wurtzite ZnO (space group P63mc), N on O's site, charge +1, spin 1, about C1 symmetry, nucleus: Zn with 3 O at 1.93 to 1.96 Å and 1 N at 2.01 Å, 2.01 Å from the atom with the most spin, mean of 2 alike
functional: r²SCAN on HSE06 geometries
remark: this charge is never the stable one; the sign means little, as η is near 1
zinc-67 nuclear quadrupole coupling constant (NQCC): 7.66 MHz

indium gallium zinc oxide (space group P2/m), complex formed by a Si-for-Ga substitution and a vacant Zn site, Ga and Zn ordered in rows, charge 0, spin 1/2, about C1 symmetry, nucleus: Zn with 4 O at 1.97 to 1.99 Å, 1.99 Å from the atom with the most spin
functional: DFT-HSE06
remark: this charge is never the stable one
zinc-67 nuclear quadrupole coupling constant (NQCC): 10.6 MHz
EFG asymmetry parameter η: 0.31
atomic spin population (Voronoi partitioning): 0.001 electrons
atomic s spin population ρ<sub>s</sub> (PAW sphere): -0.004 electrons
integrated p spin density inside the atomic PAW sphere: -0.006 electrons
d-projected spin magnetization within the atom's PAW sphere: 0.009 electrons